Computed values

InGaOSe2 [Cc, #9]; r2SCAN (remark: doubtful: it relaxed to a cell whose proportions differ from the given one's by over 8%); mean atomic volume: 24.7 Å^3/atom
HfTi2Fe3Al6 [Imm2, #44]; PBEsol; polycrystalline shear modulus in the Voigt-Reuss-Hill approximation: 60.38 GPa; isotropic Young's modulus in the Voigt–Reuss–Hill (VRH) scheme: 160.3 GPa; polycrystalline Poisson's ratio ν (Hill average): 0.328; longitudinal wave speed cL in a polycrystal: 6.201 km/s; S-wave velocity of the polycrystalline material: 3.140 km/s
Mo3S2SeTe3 [Cm, #8], at 6 GPa; HISS; calculated min. direct gap: 1.470 eV
scheelite-type scandium orthovanadate [I41/a, #88], +1.5% biaxial strain in the (001) plane, other dimensions held; PBEsol; lowest q = 0 optical phonon frequency ν_opt (minus sign if imaginary): 171.1 1/cm; average high-frequency dielectric constant: 6.098; long-wavelength index of refraction (isotropic average): 2.470; linear birefringence (e-ray index minus o-ray index): -0.174
MgLa2SiO6 [I4/m], +2.4% biaxial strain in the (001) plane, other dimensions held; PBEsol; lowest q = 0 optical phonon frequency ν_opt (minus sign if imaginary): -79.38 1/cm; average high-frequency dielectric constant: 4.736; long-wavelength index of refraction (isotropic average): 2.176; linear birefringence (e-ray index minus o-ray index): 0.038
Ti6InSb2 [P-62m, #189]; HSE06 (remark: doubtful: it includes the strain energy of another functional's geometry); formation energy: -0.35 eV/atom
Bi3Tl3Se2STe3 [Cm, #8]; PET-OMat-S (machine-learned potential); incompressibility: 28 GPa
Sc2MnNi2Sn [P-3m1, #164]; AM05 (remark: doubtful: it includes the strain energy of another functional's geometry); formation energy: -0.34 eV/atom